First-principles data

Compound & Functional & Relative energy (starting structure = 0) [eV] \\
\hline
Si: silicon with 1 C, 1 F and 1 H added, and 3 Si removed, in charge state −1, structure 0cfb68 & r²SCAN & -2.94 \\
HfO2: polar orthorhombic HfO2 with 1 La, 1 O, 1 Y and 2 H added, and 2 Hf removed, in charge state −2, structure 358611 & PBEsol & -0.61 \\